Ge1 O8 Pb5 (No. 2), +2% (001) biaxial strain, out-of-plane dimension fixed; rev-vdW-DF2; computed smallest direct gap: 2.076 eV
Hf4 La1 O14 Y3 (No. 166), biaxially strained by -1.5% in the (0001) plane; DFT (r2SCAN); average electron effective mass: 0.69 m₀
Co1 F6 Rb2 (No. 225), uniaxially strained by -1.2% along [001]; r2SCAN+rVV10; maximum local spin moment: 3.464 μ_B; ΔE vs. the undeformed cell: 0.163 meV per atom; uniaxial stress (tension positive): -0.264 GPa
Mg2AgAu3Hg10 (Cm); DFT (PBEsol); ΔE_f: -0.08 eV per atom
Ca1 Se3 Te1 Zn3 (No. 160); PBE0; computed band gap E_g: 2.40 eV
Ag2 Au5 V1 (No. 139); DFT (r2SCAN); a-axis length: 4.126 Å; lattice parameter c: 16.14 Å; density: 15.13 g/cm^3; mean nearest-neighbor separation: 2.865 Å
C28H12F4N4O2S2 (P-1), at 1 GPa; rVV10; min. optical phonon freq. at Γ (imag. as negative): 54.69 1/cm
Fe1 Ir2 W1 (No. 123), with the lattice vectors of NbFeIr₂; DFT (r2SCAN); computed band gap E_g: 0.00 eV
Lu2Fe2O3Se2 (I4/mmm); DFT (PBEsol); a-axis length: 3.798 Å; lattice parameter c: 18.21 Å; density: 8.439 g/cm^3; mean nearest-neighbor separation: 2.192 Å
Fe2 Hf3 Ni1 (No. 139); hybrid DFT (HSE06); computed band gap E_g: 0.00 eV
Gd2 In1 Pd6 (No. 164), uniaxially strained by -0.75% along [0001]; DFT (r2SCAN); net magnetization: 1.60 Bohr magnetons per atom
Nb4W2CoPt (R-3m); hybrid DFT (HSE06); DOS near E_F (about ±0.2 eV): 0.554 states/eV per atom; degree of spin polarisation around E_F: -26.55 %; maximum local spin moment: 1.980 μ_B
Al2BAs3 (Imm2), +0.75% shear strain between [001] and [100]; DFT (PBEsol); min. optical phonon freq. at Γ (imag. as negative): 88.61 1/cm
Sn3PtS7Te (R3m); DFT (PBEsol); cell volume per atom: 23.9 Å^3/atom
P5 Sb3 Sc10 Te2 (No. 38); DFT (r2SCAN); density: 4.562 g/cm^3; mean nearest-neighbor separation: 2.657 Å; a-axis length: 5.638 Å; lattice parameter b: 5.639 Å; lattice parameter c: 28.05 Å; average distance from the P site to its 6 nearest neighbors: 2.752 Å
SrPtZn4 (P-6m2); DFT (PBEsol); density: 8.400 g/cm^3; mean nearest-neighbor separation: 2.709 Å; a-axis length: 5.428 Å; lattice parameter c: 4.217 Å; mean first-shell distance ⟨R⟩ for the Zn site: 2.663 Å
vanadium(IV) telluride (VTe₂) (No. 205); rVV10; VRH shear modulus G: 39.56 GPa; Hill Young's modulus E_H: 97.21 GPa; maximum local spin moment: 2.574 μ_B; ΔE vs. 1T structure: 36.46 meV per atom; isotropic Poisson ratio (VRH): 0.229; aggregate compressional wave velocity V_P: 4.185 km/s
ZrSnS2Se2, sheet, +1% biaxial strain in its plane; DFT (r2SCAN); computed smallest direct gap: 0.730 eV
Al1 Co2 Rh2 Ti2 Zn1 (No. 115); hybrid DFT (HSE06); computed band gap E_g: 0.00 eV
Ag1 Pd1 Sr2 (No. 11); revTPSS (remark: doubtful: it includes the strain energy of another functional's geometry); ΔE_f: -0.33 eV per atom
C4 Hf3 N1 Zr2 (No. 160), with the lattice vectors of Hf₃V₂C₄N; DFT (PBEsol); mean nearest-neighbor separation: 2.192 Å; average distance from the Zr site to its 6 nearest neighbors: 2.216 Å
Ga1 N8 Sc1 Y6 (No. 10), +3% (001) biaxial strain, out-of-plane dimension fixed; DFT (PBEsol) (remark: doubtful: the gap is so narrow that the bands may be inverted); directionally averaged hole effective mass (harmonic mean): 0.373 m₀
Ag1 Al2 Cu1 S4 (No. 121); PET-MAD-S 1.6 (machine-learned potential) (remark: without LO-TO splitting); highest-frequency Γ mode without LO–TO splitting: 444 1/cm
Al3 In1 N4 (No. 6); DFT (PBEsol); a-axis length: 5.194 Å; lattice parameter b: 3.199 Å; lattice parameter c: 5.590 Å; density: 4.501 g/cm^3; mean nearest-neighbor separation: 1.914 Å; lattice angle β of the conventional cell: 90.33 degrees